DFT results

MnFeAl12 (space group Amm2), neutral H interstitial, 28-atom cell by rev-vdW-DF2 -> density of states within about 0.4 eV of the Fermi energy 0.310 states/eV per atom
intermetallic CaLaInGa (space group No. 216) by vdW-DF (remark: doubtful: it includes the strain energy of another functional's geometry) -> formation energy per atom -0.5 eV atom⁻¹